DFT results

| formula | symmetry | system | method | remark | result |
|---|---|---|---|---|---|
| ferroelectric orthorhombic hafnium dioxide | - | Y-N pair (YHf–NO), global-minimum configuration found for each charge state | DFT (r2SCAN) | the supercell may bias an open shell's anisotropy; not checked against measurements | lowest principal value of the elastic dipole (positive if it expands the crystal) (charge +1, Fermi level at the valence band top) 8.6 eV; middle principal value of the elastic dipole (positive if it expands the crystal) (charge +1, Fermi level at the valence band top) 16.5 eV; highest principal value of the elastic dipole (positive if it expands the crystal) (charge +1, Fermi level at the valence band top) 24.9 eV |
| a 6-atom Re cluster on monolayer MoS2 | - | lowest form found, unreacted with the surface | DFT (PBEsol) | the same calculation in r2SCAN+rVV10 missed its lab check | energy per atom relative to the bulk metal 3.08 eV; binding energy per atom against free atoms (positive if bound) 5.71 eV |
| reaction Cu(acac)2(g) + 3 O3(g) → Cu(s) + 2 CH3C(O)CHO(g) + 2 CH2CO(g) + 3 O2(g) + H2O(g) | - | acac: acetylacetonate | rev-vdW-DF2 | this method missed its lab check, putting depositions too far uphill | electronic reaction energy -5.35 eV; reaction free energy with each gas at 1 bar (200 °C) -8.94 eV; reaction free energy with each gas at 1 bar (300 °C) -9.63 eV; reaction free energy with each gas at 1 bar (400 °C) -10.31 eV |
| rutile germanium oxide | - | Os dopant on a Ge site (OsGe), net spin moment: 0 μB for charge +2, 1 μB for charge +1 | HISS | a lower electronic state was found; such values missed their lab check | vertical emission energy if radiative (electron capture at charge +2) 3.07 eV; vertical photoionization energy (electron release from charge +1) 4.79 eV; vertical emission energy if radiative (hole capture at charge +1) 0.25 eV; vertical photoionization energy (hole release from charge +2) 1.97 eV |
| uncovered (0001) face of cobalt | - | N atom (bonded to 3 Co of the surface) of adsorbed atomic N, adsorbed at a surface density of 1.19 × 10¹⁴ per cm² | PBEsol ΔSCF on r²SCAN+rVV10 geometries | not checked against measurements | core-level N 1s binding-energy shift (relative to N bonded to 3 H in gaseous NH3, after adding the adsorbate-free surface's work function) -3.65 eV |
| 4H-SiC | P63mc | Cl on C's site next to a vacancy of Si, on the hexagonal site of C and the quasi-cubic site of Si, net spin 1 μB at charge 0 and 0 μB at charge -1 | DD-r²SCAN | such barriers missed their lab check, and real ones can be far lower | classical capture barrier from the configuration-coordinate curves (electron capture at charge 0) 0.58 eV; Marcus capture barrier (electron capture at charge 0) 0.61 eV; Marcus capture barrier (hole capture at charge -1) 1.76 eV |
| GaN (gallium(III) nitride) | - | Ga-B pair (Gaᵢ–B_Ga), charge state +1, Cs symmetry | DFT (r2SCAN) | - | bond length B-N (at the defect) 1.272 Å; net spin moment 0 μB |
| In-Ga-O in the amorphous phase (In:Ga at. ratio 1:5) | - | O atom (bonded to 3 Ga; 2.92 Å from the defect) at interstitial H (charge -1; as a hydroxyl; nearest metals Ga at 2.2 Å, In at 2.6 Å, Ga at 2.8 Å, Ga at 2.8 Å and Ga at 3.1 Å) | DFT (r2SCAN) | such values missed their lab check; a learned potential made the glass; metals trap two of the electrons, and in HSE06 such forms are almost never as stable as charge +1; includes a lasting rearrangement of the glass | quadrupole coupling C_Q of ¹⁷O 4.48 MHz; field-gradient asymmetry η 0.16 |
| In-Ga-O in the amorphous phase (In:Ga at. ratio 3:1) | - | Ga atom (bonded to 4 O; 3.41 Å from the defect) at an O vacancy holding one H (charge +1; as H on metal; the missing O was bonded to 3 In and 1 Ga; nearest metals Ga at 1.8 Å, In at 2.2 Å, In at 2.3 Å, In at 2.8 Å and Ga at 3.4 Å) | LAK on r²SCAN geometries | such values missed their lab check; a learned potential made the glass | quadrupole coupling C_Q of ⁷¹Ga -12.5 MHz |
| reaction Ru(CH2CHCHCH2)(PhEt)* → Ru(CH2CHCHCH)(PhEt)* + H* on Ru(10-11) | - | PhEt: ethylbenzene | harmonic transition-state theory on optB88-vdW//rev-vdW-DF2 | the same calculation in rev-vdW-DF2 missed its lab check on barriers | log10 of the backward rate constant in s⁻¹ (300 °C, per site at unit coverages) 9.6 |
| bare Ge(100) slab with p(2×2) dimer buckling | - | N atom (in C6H18N3Sn; bonded to 2 C and Sn) of the adsorbed product of the step Sn(NMe2)4 → Sn(NMe2)3* + NMe2*, adsorbed at a surface density of 0.78 × 10¹⁴ per cm² | HSE06 ΔSCF on r²SCAN+rVV10 geometries | not checked against measurements; the product may have lower forms | core-level N 1s binding-energy shift (relative to N bonded to 2 C and Sn in gaseous Sn(NMe2)4) -0.04 eV |
| Si–Si bond rupture in aqueous medium with HF as the etching species (silicon represented by the cluster SiH₂(SiH₃)–SiH₃) | - | 4 additional explicit water molecules, 1 M etchant, direct pathway without adduct formation | ωB97M-V/SMD//B3LYP-D4 | this method missed its lab check | Gibbs energy barrier at 25 °C (largest rise from the reactants or any minimum reached first) 107.2 kJ/mol; log10 of the Eyring rate per bond in s⁻¹ (25 °C, 1 mol/L of etchant) -6.0; log10 of the second-order Eyring rate constant per bond in L mol⁻¹ s⁻¹ (25 °C, dilute limit) -6.0 |